When TiIr intermetallic [P4/mmm, No. 123] is calculated with MN15-L, the electronic density of states near the Fermi level (within about 0.2 eV) is 0.920 states/eV per atom and the mean Fermi velocity ⟨v_F⟩ is 4.430 10⁵ m/s.

We ran DFT-PBEsol on Y₃PSb₂ [P3̄m1, No. 164] and found that its electronic density of states near the Fermi level (within about 0.2 eV) is 0.186 states/eV per atom, its arithmetic mean of the Voigt and Reuss shear moduli is 42.30 GPa, its polycrystalline Young's modulus (Hill) is 106.5 GPa, its C11 is 122.4 GPa, its C12 is 38.78 GPa and its C13 is 56.36 GPa.

When hafnium titanium zirconium silicide (HfTiZr₄Si₄) [P4/m, No. 83] (+2% biaxial strain in the (001) plane, other dimensions held) is calculated with DFT (r2SCAN), the electronic density of states near the Fermi level (within about 0.2 eV) is 0.834 states/eV per atom, the energy difference ΔE with respect to the unstrained lattice is 15.05 meV per atom and the mean biaxial stress (tension positive) is 6.397 GPa.

We ran DFT-PBEsol on UAl3 [Pm-3m] (+2.25% uniaxial strain along [001]) (remark: not the ground state) and found that its electronic density of states near the Fermi level (within about 0.2 eV) is 1.446 states/eV per atom, its spin polarization near the Fermi level is 49.90 %, its maximum site-projected spin moment is 1.768 Bohr magnetons, its energy difference ΔE with respect to the unstrained lattice is 4.327 meV per atom and its σ (uniaxial, tension positive) is 3.196 GPa.